Calculated properties

When Cl substituting for S (7-fold site) in Na2PtS2 (space group Cmc21) (1 in 12) is calculated with AM05, the M_tot per cell is 0.999 Bohr magnetons and the largest local magnetic moment (spin contribution) is 0.210 Bohr magnetons.